First-principles data

When silicon-site platinum in 4H-SiC (site 2b, first coordination shell 4 × C, average site–C distance 1.89 Å) is calculated with HSE06, the nearest-neighbor Pt-C distance (charge state +2) is 1.98 angstrom, the Δr(Pt) from the lattice site, q = +2 is 0.03 angstrom, the nearest-neighbor Pt-C distance (charge state +1) is 2.01 angstrom, the Δr(Pt) from the lattice site, q = +1 is 0.04 angstrom, the nearest-neighbor Pt-C distance (charge state 0) is 2.02 angstrom and the Δr(Pt) from the lattice site, q = 0 is 0.02 angstrom.